{"compound": "InAl3B2As6", "space_group": "P1", "system": "Pb on the Al site (site 2 of 3), 1 out of 6", "method": "DFT (LDA)", "calculated gap between the highest occupied and lowest unoccupied levels [eV]": 0.000}
{"compound": "GaAlO2", "space_group": "R-3m", "system": "Pb on the Al site, 25% Pb-doped", "method": "r2SCAN+SOC", "calculated gap between the highest occupied and lowest unoccupied levels [eV]": 0.000}
{"compound": "layered LiNbO2", "system": "Na on the Nb site, 1 out of 8", "method": "DFT-r2SCAN", "remark": "doubtful: the moment doesn't fit the electron count, so bands are partly filled on this k-mesh", "calculated gap between the highest occupied and lowest unoccupied levels [eV]": 0.000}
{"compound": "Sc7GaN8", "space_group": "C2/m", "method": "DFT-PBEsol", "calculated gap between the highest occupied and lowest unoccupied levels [eV]": 0.141}
{"compound": "Li2Ba2SbBi", "space_group": "P-6m2", "system": "Zn on the Li site (next to 3 Bi), 1 out of 8", "method": "BEEF-vdW", "calculated gap between the highest occupied and lowest unoccupied levels [eV]": 0.000}
{"compound": "Sn4GeSSe9", "space_group": "P1", "system": "neutral native S interstitial, 30-site supercell", "method": "rVV10", "calculated gap between the highest occupied and lowest unoccupied levels [eV]": 0.000}
{"compound": "SiO2", "space_group": "P-1", "system": "Pb on the Si site (site 2 of 2), 1 out of 12", "method": "DFT-PBEsol", "calculated gap between the highest occupied and lowest unoccupied levels [eV]": 2.683}
{"compound": "MgV2HfO6", "space_group": "R3", "system": "Zr substituting for Hf, 1 in 4", "method": "PBE0-1/3", "calculated gap between the highest occupied and lowest unoccupied levels [eV]": 4.361, "total magnetic moment per cell [μ_B]": 16, "maximum site-projected spin moment [μ_B]": 1.678}